When SbSO [I4/mmm] (-2% [110] uniaxial strain) is calculated with DFT-HSE06 (remark: without LO-TO splitting), the ω_max(Γ) is 541 cm⁻¹. We ran MACE-MPA-0 (machine-learned potential) on MoWAu10 [C2/m] and found that its volume is 18 Å³ per atom.